Simulation summary

| compound | space group | case | theory | remark | result |
|---|---|---|---|---|---|
| C | Fd-3m | Ag on C's site, charge +2, spin 1/2, about C3v symmetry, nucleus: C with 4 C at 1.52 to 1.54 Å, 3.64 Å from the atom with the most spin, mean of 3 alike | r2SCAN on HSE06 geometries | in a test radical the isotropic part was over 25% off the all-electron value | isotropic ¹³C hyperfine coupling constant 10.0 MHz; dipolar part of the ¹³C hyperfine interaction, (A∥ − A<sub>iso</sub>)/2 1.83 MHz |
| the aqueous cleavage of the Si-Si bond of SiF3-SiH2PH2 (a cluster model of phosphorus-doped silicon) by OH⁻ | - | 3 further explicit waters, etchant at 1 mol/L, associative path | ωB97M-V/C-PCM//B3LYP-D4 | this method missed its lab check | Gibbs free energy barrier at 25 °C (largest rise from the reactants or any preceding minimum) 63.6 kJ mol⁻¹; base-10 logarithm of the per-bond Eyring rate in s⁻¹ at 25 °C and an etchant concentration of 1 mol L⁻¹ 1.7 |
| the reaction CH2CHCCCHCHC* + O* → CHCHCCCHCHC* + OH* on Ir(100) | - | - | rev-vdW-DF2 | - | d(C–H) at the transition state for the bond being cleaved 1.38 Å; H–O distance in the transition state, forming bond 1.27 Å; magnitude of the imaginary frequency at the transition state in the rigid-slab approximation 1560 cm-1; Bader charge on the adsorbate in the transition state (net) -1.40 e; ZPVE correction to the forward barrier height -0.16 eV |
| zinc-blende GaAs | F-43m | O on As's site next to Sn on Ga's site, charge +1, spin 1/2, about C3v symmetry, nucleus: As with 4 Ga at 2.45 to 2.46 Å, 6.26 Å from the atom with the most spin, mean of 3 alike | r2SCAN on HSE06 geometries | this charge is never the stable one; the isotropic part lacks core polarization; in a test radical the isotropic part was over 25% off the all-electron value | ⁷⁵As isotropic hyperfine coupling constant a<sub>iso</sub> 24.2 MHz; axial hyperfine interaction parameter b for ⁷⁵As (where A∥ = a + 2b) 8.36 MHz |
| bare rutile SnO2(110) | - | ordered monolayer of the sulfonic acid C10H5F17O3S (R-SO3H → RSO3* + H*, R = 1H,1H,2H,2H-perfluorodecyl, H* on a surface anion), 1.86 molecules per nm², 2 per cell | r2SCAN+rVV10 on rev-vdW-DF2 geometries | this kind of calculation missed its lab check; sensitive to the slab's thickness; such changes were mostly too negative | coating-induced work function change Δφ from the vacuum level shift under flat-band conditions -0.80 eV |
| amorphous multicomponent oxide with In, Ga and Zn cations in a mole ratio of 2:1:3 | - | O atom (bonded to 3 In and 1 Ga; 2.75 Å from the defect) at interstitial H (charge +1; as a hydroxyl; nearest metals In at 2.5 Å, In at 2.6 Å, Ga at 2.6 Å, Zn at 2.7 Å and In at 2.7 Å) | r²SCAN | such values missed their lab check; a learned potential made the glass | ¹⁷O quadrupolar coupling constant C_Q 2.01 MHz; asymmetry parameter η of the electric field gradient tensor 0.78 |
| bare (10-10) surface of GaN | - | ordered monolayer of the thiol C11H22S (R-SH → RS* + H*, R = undec-10-enyl, H* on a surface anion), 4.06 molecules/nm², 2 per cell | r2SCAN+rVV10 on rev-vdW-DF2 geometries | not checked against measurements | reaction energy per molecule relative to the uncoated surface and gas-phase molecules (negative = favorable) -3.73 eV |
| H⁺-coupled one-electron reduction of aqueous [WO<sub>2</sub>Cl(OH)<sub>3</sub>]²⁻ to [WOCl(OH)<sub>4</sub>]²⁻ | - | - | ωB97M-V/SMD//B3LYP-D4 with no outer waters | this method missed its lab check; the method's mean absolute error on like measurements is 0.49 V | E°_red (vs. SHE) -0.54 V |
| the reaction TaF* → Ta* + F* on Si-terminated TaSi2(10-12) precovered with 15.7 Si per nm² | - | 1.53 nm² cell | optB88-vdW//rev-vdW-DF2 | this method puts whole depositions too far uphill; the surface itself rearranges; the layer rearranges into a lower form than its reference; an adsorbed state may be short-lived; the layer has a lower arrangement that the search missed; the layer is metastable | ΔE of reaction with adsorbates at infinite separation 0.44 eV |
| β-Si<sub>3</sub>N<sub>4</sub>(0001) (6.0 NH<sub>2</sub>/nm², 6.0 NH/nm²) | - | Cl atom (in a molecule with no bond to the surface; bonded to Cl; accepting an H bond from N) of intact adsorbed Cl2, θ = 0.67 nm⁻² | r2SCAN on r2SCAN+rVV10 geometries | less sure, as electrons probably drifted into a level that the hole pulls down; a charge-transfer final state, so the main line may lie higher | Cl Bader charge (core-hole state, incl. hole charge) 0.28 e; Bader electrons gained by the adsorbate upon core-hole creation (overestimates the charge transfer) 0.55 |
| H loss from SiH<sub>2</sub>I<sub>2</sub>* to form SiHI<sub>2</sub>* and H* on the Si-terminated (111) facet of C54-type TiSi<sub>2</sub> already bearing 5.9 I adatoms per nm² | - | A = 1.36 nm² | harmonic transition-state theory on optB88-vdW//rev-vdW-DF2 | the same calculation in rev-vdW-DF2 missed its lab check on clean surfaces' barriers; the surface itself rearranges; the layer rearranges into a higher form than its reference, and a lower one may exist; the layer has a lower arrangement that the search missed; only an estimate, as no saddle converged | lg(k<sub>rev</sub>/s⁻¹) at 300 °C, site-normalised, unit coverages 1.7 |
| Ga-Zn-O in the amorphous phase (Ga:Zn at. ratio 5:1) | - | O atom (bonded to 2 Ga and 1 Zn; 3.61 Å from the defect) at interstitial H (charge -1; as a hydroxyl; nearest metals Ga at 2.4 Å, Ga at 2.5 Å, Ga at 2.9 Å, Ga at 3.0 Å and Ga at 3.2 Å) | LAK on r2SCAN geometries | such values missed their lab check; a learned potential made the glass; metals trap two of the electrons; includes a lasting rearrangement of the glass | ¹⁷O quadrupolar coupling constant C_Q 4.26 MHz |
| the reaction hfac* → CHC(CF3)O* + CF3CO* on Rh(100) | - | hfac: hexafluoroacetylacetonate | r2SCAN+rVV10//rev-vdW-DF2 | the same calculation in rev-vdW-DF2 missed its lab check | barrier height from the adsorbed reactant to the transition state 0.58 eV |
| reaction Ru(EtCp)(dmpd)(g) + 29/3 O3(g) → Ru(s) + 14 CO2(g) + 9 H2(g) + H2O(g) | - | dmpd: 2,4-dimethylpentadienyl | rev-vdW-DF2 | this method missed its lab check, putting depositions too far uphill | ΔE<sub>elec</sub> of reaction -69.39 eV; reaction free energy ΔG(T = 200 °C, p<sub>i</sub> = 1 bar for each gas) -78.68 eV; reaction free energy ΔG(T = 300 °C, p<sub>i</sub> = 1 bar for each gas) -80.37 eV; reaction free energy ΔG(T = 400 °C, p<sub>i</sub> = 1 bar for each gas) -82.07 eV |
| an extra Au atom in hydrogenated amorphous silicon nitride (SiN:H) with 20% H | - | charge -1, mean over cells' lowest sites | r²SCAN | the glass is a bond-switching model | QTAIM charge of Au -0.30 e; N↑ − N↓ 0.0 μ_B |
| amorphous multicomponent oxide with In, Ga and Zn cations in a mole ratio of 1:1:2 | - | Ga atom (neighbours O at 1.84, 1.85 and 1.88 Å; H at 1.52 Å; nearest metal In at 2.94 Å; 1.52 Å from the defect) at an O vacancy with one H 3.7 Å away (charge -1; as H on metal; the missing O was bonded to 2 Ga and 1 Zn; the metals nearest to the vacant site are Zn at 1.4 Å, In at 1.9 Å, Zn at 2.3 Å, Ga at 3.0 Å and Zn at 3.3 Å) | r²SCAN | such values missed their lab check; a learned potential made the glass; metals trap two of the electrons, and in HSE06 such forms are almost never as stable as charge +1 | nuclear quadrupole coupling constant C_Q of ⁷¹Ga -29.2 MHz; asymmetry parameter η of the electric field gradient tensor 0.77 |
| In<sub>0.5</sub>Ga<sub>0.5</sub>As (110) surface, bare before adsorption, with 11.0 × 10¹⁴ Cl atoms/cm² adsorbed | - | cell area 1.46 nm² | r2SCAN+rVV10 | a rebuilt layer, which a real surface needn't reach; the alloy is an ordered stand-in | mean Bader charge before modification of surface Ga bonded to 2 Cl of the added atoms 0.67 e; final-state mean Bader charge of surface gallium bonded to 2 added Cl 1.18 e; average initial length of the Ga–As back bonds left unbroken by the modification, for surface Ga atoms that bond to 2 added Cl 2.429 Å; final mean length of surviving Ga–As back bonds at surface Ga coordinated by 2 added Cl 2.473 Å |
| α-cristobalite SiO2(101) with 4.9 single silanols per nm² | - | reaction Mg-O-H* + SiMe3(NMe2) → Mg-O-SiMe3* + HNMe2 (next cycle's ligand exchange; following O-H* + MgCp2 → O-Mg(C5H5)* + CpH and then O-Mg(C5H5)* + H2O → O-Mg(OH)* + CpH; the grafted Mg is bonded to two O and one OH of the surface), 1.63 nm² cell | r2SCAN+rVV10 | the reference surface relaxed to a lower form; the saddle covers only part of the step; the starting fragment isn't quite the equation's; charges from the smooth valence density | atoms-in-molecules (Bader) charge on the reacting oxygen in the activated complex -1.49 e; atoms-in-molecules (Bader) charge on the reacting hydrogen in the activated complex 0.46 e; atoms-in-molecules (Bader) charge on the reacting silicon in the activated complex 2.87 e; atoms-in-molecules (Bader) charge on the reacting nitrogen in the activated complex -1.27 e |
| As at the Σ7 (321)/[-111] symmetric tilt GB in bcc Mo | - | area per solute atom of 0.93 nm² | r²SCAN | only its sign was checked against measurements | Rice-Wang strengthening energy per solute atom (positive = strengthening, negative = embrittling), solute in its most stable site on either fracture surface -1.77 eV; change in work of separation per unit area (solute at its most stable site on either fracture surface) -0.31 J/m^2 |
| a-InGaZnO<sub>4</sub> cooled at a rate of 3 × 10¹² K/s | - | Zn atom (bonded to 5 O at 2.00 to 2.24 Å), defect-free quenched configuration #6 | HSE06 on r2SCAN geometries | such values missed their lab check; a learned potential made the glass | zinc-67 quadrupolar coupling C_Q -11.6 MHz |
| freestanding ZrO<sub>2</sub> membrane with (001) faces and 6 cation layers, derived from the monoclinic P21/c polymorph | - | (2×1) surface supercell, unpassivated, 1 Al_Zr + 1 F_O per 54 Å², dopants in the central layers | one-shot HSE06 on r2SCAN+rVV10 orbitals and geometries | not checked against measurements; the k-mesh can miss a band edge | ionization energy of the surface with the higher vacuum level 8.93 eV; ionization potential (IP) at the face with the lower vacuum level 8.81 eV; χ (face with higher E<sub>vac</sub>) 3.48 eV; EA (lower-vacuum-level face) 3.36 eV; theoretical E<sub>gap</sub> (counting any surface states) 5.45 eV |
| vapor-phase protolysis SiF<sub>2</sub>(CH<sub>3</sub>)(N(CH<sub>3</sub>)<sub>2</sub>) + HF -> SiF<sub>3</sub>N(CH<sub>3</sub>)<sub>2</sub> + CH<sub>4</sub> | - | - | ωB97X-D3(BJ) | - | 298 K reaction entropy at 1 bar -13.1 J/(mol K); ZPE correction to ΔH<sub>rxn</sub> 4.1 kJ mol⁻¹ |
| a free-standing (0001) film of 6 cation layers cut from hexagonal (P-3m1) La2O3 | - | indexed on a 3.9 × 3.9 × 6.1 Å cell, 2×2 cell, bare, doped with 1 Hf for La and 1 N for O per 53 Å² cell, dopants in the outermost cation layer | r2SCAN+rVV10 | not checked against measurements; includes a lasting rearrangement of the host | average effective coordination number (ECN) of hafnium atoms 4.0; mean Hf bond distance 1.966 Å; average atoms-in-molecules (AIM) charge on hafnium 2.31 e; average number of cations coordinated to N 4; mean N bond distance 2.390 Å; average atoms-in-molecules (AIM) charge on nitrogen -1.74 e |
| interstitial H near the interface of pseudomorphic Al0.5Ga0.5N on GaN(0001) | - | 6.3 Å into the Al0.5Ga0.5N from interface 1, the Ga face, (0001), of GaN against Al0.5Ga0.5N, bonded to 1 Ga + 1 N at charge +1, bonded to 1 Al + 2 Ga at charge -1 | r²SCAN | one site in one model; a metastable level in HSE06; the H stays a proton, with its electrons on the stack's own atoms; its depth differs with its charge; the same calculation in HSE06 missed its lab check | (0/-1) charge transition level above the VBM of GaN 1.46 eV |
| gas-phase ligand-exchange reaction NbI<sub>5</sub> + SiH<sub>2</sub>Cl<sub>2</sub> → NbHI<sub>4</sub> + SiHCl<sub>2</sub>I | - | - | PW6B95-D3(BJ)//ωB97X-D3(BJ) | not checked against measurements | 298 K activation enthalpy for the singlet channel measured from the separated-reactant asymptote 47.1 kJ mol⁻¹ |
| pristine Al(111) | - | adsorbed product of the step BCl3 → BCl2* + Cl*, θ = 0.91 nm⁻² | r2SCAN on r2SCAN+rVV10 geometries | the product may have lower forms | work function of the adsorbate-covered surface 4.79 eV |
| monoclinic ZrO2 | P21/c | Al on Zr's site next to Ge on Zr's site, charge 0, spin 1/2, about C1 symmetry, nucleus: O with 1 Ge at 1.80 Å and 2 Zr at 2.26 to 2.32 Å, 2.45 Å from the atom with the most spin | HSE | a lower, rearranged state exists | spin-up minus spin-down p occupation in the atom's PAW sphere 0.098 electrons |
| (2×1)-reconstructed Si(100) surface with each dimer atom capped by a single H | - | etch step (*Si)2(*SiH)CH + H(g) → (*Si)(*SiH)CH2 + *Si• (H• breaking the C-Si back bond, from the C side; C in place of the reacting Si atom), in-plane cell area of 1.18 nm² | r2SCAN+rVV10 | - | ZPE(product) − ZPE(separated reactants) 0.27 eV |
| cubic BN | - | missing B atom adjacent to Si at the B position, most stable geometry for each charge state | HSE | not checked against measurements | formation energy change ΔE<sub>form</sub> at the VBM for defect charge -2 and a -1.5% hydrostatic change in cell volume 344 meV; formation energy change ΔE<sub>form</sub> at the VBM for defect charge -2 and a +1.5% hydrostatic change in cell volume -348 meV; E<sub>f</sub>(ε) − E<sub>f</sub>(0) for charge state q = -2 with E<sub>F</sub> at the VBM, biaxial strain ε = -2% in the (001) plane, most favorable orientation 351 meV; E<sub>f</sub>(ε) − E<sub>f</sub>(0) for charge state q = -2 with E<sub>F</sub> at the VBM, biaxial strain ε = +2% in the (001) plane, most favorable orientation -1177 meV; change in defect formation energy at -1% strain under uniaxial stress along [110] for charge state -2, most favorable orientation, Fermi level at the VBM 11 meV; change in defect formation energy at +1% strain under uniaxial stress along [110] for charge state -2, most favorable orientation, Fermi level at the VBM -316 meV |
| amorphous Ga2O3 | - | O atom (bonded to 3 Ga at 1.86 to 1.95 Å), defect-free, quenched sample 5 | r²SCAN | such values missed their lab check; a learned potential made the glass | ¹⁷O quadrupolar coupling constant C_Q 5.37 MHz; asymmetry parameter η of the electric field gradient tensor 0.48 |
| MgO | Fm-3m | Zr on Mg's site, charge +1, spin 1/2, about D4h symmetry, nucleus: Mg with 6 O at 2.07 to 2.14 Å, 3.02 Å from the atom with the most spin, mean of 4 alike | PBEsol on HSE06 geometries | - | ²⁵Mg quadrupolar coupling constant C<sub>Q</sub> 1.11 MHz; integrated spin magnetization in the atom's Voronoi volume 0.011 electrons |
| Ti(NMe2)4 adsorbed on W(110), with half a layer of O in threefold hollows (2×1) | - | coverage 0.88 per nm², reacted: split into TiC6H18N3 (on O and W) and C2H6N (on W), 1 Ti-N bond opened | rev-vdW-DF2 | not checked against measurements; other products may be lower | reactive adsorption energy relative to the gas-phase molecule (negative = exothermic) -2.31 eV |